Computed values

reaction Fe(CO)(g) + e⁻ → Fe⁺(g) + CO(g) + 2e⁻ | CCSD(T)//ωB97X-D3(BJ) (remark: not checked against measurements; a large triples correction; a ground state's spin is unsure; the neutral has a lower form) | 0 K thermochemical threshold energy 7.96 eV
gas-phase dissociative ionization e⁻ + SiH3Et → SiH2Et + H⁺ + 2 e⁻ | CCSD(T)//ωB97X-D3(BJ) (remark: not checked against measurements) | 0 K thermochemical threshold energy 17.53 eV
EI fragmentation In(OH)₃ + e⁻ → [OH]⁺ + In(OH)₂ + 2e⁻ (gas phase) | B2GP-PLYP-D3(BJ)//ωB97X-D3(BJ) (remark: not checked against measurements) | 0 K thermochemical threshold energy 16.42 eV
gas-phase dissociative electron attachment e⁻ + HfEtCl → HfEt⁻ + Cl | PBE0-D3(BJ)//ωB97X-D3(BJ) (remark: not checked against measurements; the spin-orbit correction may lower a closed shell slightly too much) | 0 K thermochemical threshold energy 5.01 eV
the gas-phase dissociative ionization e⁻ + Ta(CF3)Cl4 → TaCl4 + CF3⁺ + 2 e⁻ | r2SCAN-D4//ωB97X-D3(BJ) (remark: not checked against measurements) | 0 K thermochemical threshold energy 11.23 eV
gas-phase electron-impact dissociative ionization e + ZrFCl₂ → ZrFCl⁺ + Cl + 2e | PBE0-D3(BJ)//ωB97X-D3(BJ) (remark: not checked against measurements) | 0 K thermochemical threshold energy 12.51 eV
the gas-phase dissociative electron attachment e⁻ + HfF3(NMe2) → HfF3 + NMe2⁻ | CCSD(T)//ωB97X-D3(BJ) (remark: not checked against measurements) | 0 K thermochemical threshold energy 3.65 eV
gas-phase dissociative ionization e⁻ + AlMe2Cl → AlMe2 + Cl⁺ + 2 e⁻ | ωB97M-V//ωB97X-D3(BJ) (remark: not checked against measurements) | 0 K thermochemical threshold energy 18.36 eV
the gas-phase dissociative electron attachment e⁻ + POCl → PCl⁻ + O | ωB97M-V//ωB97X-D3(BJ) (remark: not checked against measurements) | 0 K thermochemical threshold energy 5.44 eV
the gas-phase dissociative electron attachment e⁻ + ZnMe(SH) → Zn(SH)⁻ + CH3 | PBE0-D3(BJ)//ωB97X-D3(BJ) (remark: not checked against measurements) | 0 K thermochemical threshold energy 1.35 eV
the gas-phase dissociative electron attachment e⁻ + SnCl2(NEtMe) → SnCl2 + NEtMe⁻ | ωB97M-V//ωB97X-D3(BJ) (remark: not checked against measurements) | 0 K thermochemical threshold energy 0.47 eV
gas-phase dissociative electron attachment e⁻ + SnMe(OMe)2 → SnMe(OMe)⁻ + OCH3 | PBE0-D3(BJ)//ωB97X-D3(BJ) (remark: not checked against measurements) | 0 K thermochemical threshold energy 1.02 eV
the gas-phase ion-pair formation e⁻ + Al(OMe)2 → Al(OMe)⁺ + OCH3⁻ + e⁻ | CCSD(T)//ωB97X-D3(BJ) (remark: not checked against measurements) | 0 K thermochemical threshold energy 9.94 eV
gas-phase dissociative ionization e⁻ + LaCl3(NHMe2) → LaCl2(NHMe2)⁺ + Cl + 2 e⁻ | r2SCAN-D4//ωB97X-D3(BJ) (remark: not checked against measurements) | 0 K thermochemical threshold energy 10.60 eV
gas-phase electron-impact dissociative ionization e + RhF₅ → RhF₄⁺ + F + 2e | ωB97M-V//ωB97X-D3(BJ) (remark: not checked against measurements; a ground state's spin is unsure) | 0 K thermochemical threshold energy 13.75 eV
the gas-phase dissociative electron attachment e⁻ + TaO2I → TaOI + O⁻ | CCSD(T)//ωB97X-D3(BJ) (remark: not checked against measurements; a ground state's spin is unsure) | 0 K thermochemical threshold energy 5.69 eV
the gas-phase dissociative ionization e⁻ + GeH(OH)3 → GeH(OH)2⁺ + OH + 2 e⁻ | B2GP-PLYP-D3(BJ)//ωB97X-D3(BJ) (remark: not checked against measurements) | 0 K thermochemical threshold energy 11.93 eV
dissociative ionization of gaseous GeH₂I into GeHI + H⁺ + 2 e⁻ by electron impact | B2GP-PLYP-D3(BJ)//ωB97X-D3(BJ) (remark: not checked against measurements) | 0 K thermochemical threshold energy 15.47 eV
gas-phase ion-pair formation e⁻ + BH2(NHtBu) → BH2⁻ + NHtBu⁺ (rearranged) + e⁻ | PBE0-D3(BJ)//ωB97X-D3(BJ) (remark: not checked against measurements; a ground state's spin is unsure) | 0 K thermochemical threshold energy 10.26 eV
electron-impact ion-pair formation from gas-phase Bi(NH₂)₃ yielding Bi(NH₂)₂⁺ and NH₂⁻ | B2GP-PLYP-D3(BJ)//ωB97X-D3(BJ) (remark: not checked against measurements) | 0 K thermochemical threshold energy 8.33 eV
gas-phase electron-impact dissociative ionization e + MgI(OH) → Mg(OH)⁺ + I + 2e | CCSD(T)//ωB97X-D3(BJ) (remark: not checked against measurements) | 0 K thermochemical threshold energy 10.81 eV
gas-phase dissociative electron attachment e⁻ + Ir(EtCp)(cod) → Ir(cod) + EtCp⁻, cod: 1,5-cyclooctadiene | B2GP-PLYP-D3(BJ)//ωB97X-D3(BJ) (remark: not checked against measurements) | 0 K thermochemical threshold energy 3.57 eV
gas-phase dissociative electron attachment e⁻ + RuEt → Ru⁻ + C2H5 | CCSD(T)//ωB97X-D3(BJ) (remark: not checked against measurements; a species has a lower, rearranged form; an atom's spin-orbit lowering may be too small) | 0 K thermochemical threshold energy 1.08 eV
EI fragmentation B(GeH₃)Cl₂ + e⁻ → [GeH₃]⁺ + BCl₂ + 2e⁻ (gas phase) | r2SCAN-D4//ωB97X-D3(BJ) (remark: not checked against measurements) | 0 K thermochemical threshold energy 11.36 eV
reaction C₃H₆(g) + e⁻ → CH₃CCH₂(g) + H⁻(g), parent molecule: propene | ωB97M-V//ωB97X-D3(BJ) (remark: not checked against measurements) | 0 K thermochemical threshold energy 3.80 eV
gas-phase dissociative ionization e⁻ + BMe2(OtBu) → BMe(OtBu)⁺ + CH3 + 2 e⁻ | B2GP-PLYP-D3(BJ)//ωB97X-D3(BJ) (remark: not checked against measurements) | 0 K thermochemical threshold energy 9.32 eV
dissociative electron capture by Pd(OH) in the gas phase to form Pd⁻ and OH | B2GP-PLYP-D3(BJ)//ωB97X-D3(BJ) (remark: not checked against measurements) | 0 K thermochemical threshold energy 1.75 eV
reaction InF₂I(g) + e⁻ → InFI(g) + F⁻(g) | ωB97M-V//ωB97X-D3(BJ) (remark: not checked against measurements) | 0 K thermochemical threshold energy 1.09 eV
gas-phase dissociative electron attachment e⁻ + InEt(hmds) → In(hmds) + C2H5⁻, hmds: bis(trimethylsilyl)amido | r2SCAN-D4//ωB97X-D3(BJ) (remark: not checked against measurements) | 0 K thermochemical threshold energy 0.93 eV
gas-phase dissociative electron attachment e⁻ + PhSH → C6H5S⁻ (SMILES [S]c1ccccc1) + H, parent molecule: benzenethiol | PBE0-D3(BJ)//ωB97X-D3(BJ) (remark: not checked against measurements) | 0 K thermochemical threshold energy 1.03 eV
gas-phase dissociative ionization e⁻ + InMe2(CH2SiMe3) → InMe(CH2SiMe3)⁺ + CH3 + 2 e⁻ | B2GP-PLYP-D3(BJ)//ωB97X-D3(BJ) (remark: not checked against measurements) | 0 K thermochemical threshold energy 8.21 eV
gas-phase dissociative ionization e⁻ + HfCp2(NH2) → HfCp2 + NH2⁺ + 2 e⁻ | ωB97M-V//ωB97X-D3(BJ) (remark: not checked against measurements; a ground state's spin is unsure) | 0 K thermochemical threshold energy 15.74 eV